Calculated properties

| compound | space group | functional | result |
|---|---|---|---|
| SrRu4P12 | Im-3 | r2SCAN | field gradient's asymmetry (P) 0.79 |
| Ca2 S6 Y3 | C2/m, #12 | r2SCAN | permittivity at 633 nm (ε1) 3.6; permittivity at 633 nm (ε2) 0.26 |
| La2Pd4Ga3Bi | P-4m2 | r2SCAN | interband ε2 (3 eV) 8.2; interband ε2 (5 eV) 7.7 |
| Bi1 In1 Pd5 | P4/mmm, #123 | r2SCAN | resistivity times mean free path along worst axis 32.8 ×10⁻¹⁶ Ω m² |